Calculated properties

r2SCAN gives a neutral Cs vacancy in tetragonal CsAuCl3 perovskite (30-atom supercell) a theoretical gap between the highest occupied and lowest unoccupied levels of 0.000 eV.